- Ti3TaO2 in Cmcm: r2SCAN net magnetization 0.00 μB/atom
- Ca4TiN4 in P-1: HSEsol net magnetization 0.00 μB/atom
- CeTe2I2 in C2/m: r2SCAN+rVV10 (remark: the magnetic order is undecided) net magnetization 0.00 μB/atom
- NiTe3 in C2/m: r2SCAN+rVV10 net magnetization 0.00 μB/atom
- Sr4Ca6(O2)(PO4)6 in P-3: r2SCAN net magnetization 0.00 μB/atom
- KLiMn2As2 in P4/nmm: r2SCAN net magnetization 0.00 μB/atom
- Ti2TaAu2C2 in R-3m: r2SCAN net magnetization 0.00 μB/atom
- β-Gd2B4O9: r2SCAN net magnetization 0.00 μB/atom